Compound, Symmetry, System, Functional, Remark, Result
FeNi₅, P4/mmm, +3% biaxial strain in the (001) plane, DFT (LDA), -, D(E) averaged from about 0.2 eV below to about 0.2 eV above EF 1.403 states/eV per atom; spin polarization near EF -69.89 %; maximum local spin moment 2.513 μB
ZrNbSi₂Bi₂, P4mm, +2.4% uniaxial strain along [001], optB88-vdW, -, D(E) averaged from about 0.2 eV below to about 0.2 eV above EF 0.318 states/eV per atom
permingeatite (Cu₃SbSe₄), -, -1% uniaxial strain along [001], DFT-HSE06, -, D(E) averaged from about 0.2 eV below to about 0.2 eV above EF 0.060 states/eV per atom
Sr2In6Pb, P-3m1, -, DFT-PBEsol, -, D(E) averaged from about 0.2 eV below to about 0.2 eV above EF 0.453 states/eV per atom; shear modulus (VRH average) 14.91 GPa; E_Hill 39.84 GPa; single-crystal elastic constant C11 60.10 GPa; single-crystal elastic constant C12 30.96 GPa; single-crystal elastic constant C13 30.59 GPa
Mg₃Pt₃Zn₂, Immm, +1.5% biaxial strain in the (001) plane, DFT-r2SCAN, -, D(E) averaged from about 0.2 eV below to about 0.2 eV above EF 0.246 states/eV per atom; elastic strain energy 3.364 meV atom⁻¹; average of the two in-plane principal stresses (tension taken as positive) 2.214 GPa
TaSi₃C₂Ge₂, P4̄m2, -, OFR2, doubtful, D(E) averaged from about 0.2 eV below to about 0.2 eV above EF 0.354 states/eV per atom
BaIrSiO₆, P312, +2.25% shear strain between [0001] and [11-20], DFT-r2SCAN, -, D(E) averaged from about 0.2 eV below to about 0.2 eV above EF 0.188 states/eV per atom; spin polarization near EF 64.55 %; maximum local spin moment 1.520 μB; elastic strain energy 0.833 meV atom⁻¹; τ 0.806 GPa
CsRb₂RhO₄, I4̄m2, -3% uniaxial strain along [001], WC, -, D(E) averaged from about 0.2 eV below to about 0.2 eV above EF 0.554 states/eV per atom; spin polarization near EF 99.23 %; maximum local spin moment 0.893 μB